crystal; case; method; remark; lowest segregation energy E_seg,min with respect to the most stable solute site in bulk Ir (negative if bound) [eV]
N at the Σ5 (310)[001] symmetric tilt grain boundary in fcc Ir; 1.07 at/nm² of solute; r2SCAN; this method missed its lab check; -1.53